First-principles data

DFT-PBE predicts that B replacing Si (B_Si) (6-fold site) in gamma-Si3N4 (1 in 12) has a substitution energy of 3.58 eV. PET-OMat-S (machine-learned potential) predicts that Sn replacing Al (Sn_Al) in AlZn [P-6m2] (1 in 18) has a substitution energy of 0.81 eV. DFT (LDA) predicts that S replacing P (S_P) in BaCd2P2 [P-3m1] (1 in 12) (remark: doubtful: it includes the strain energy of another functional's geometry) has a substitution energy of -0.63 eV. DFT (LDA) predicts that Cu replacing Hg (Cu_Hg) in Cd2HgZnSe4 [P1] (1 in 4) (remark: doubtful: it includes the strain energy of another functional's geometry) has a substitution energy of 0.94 eV.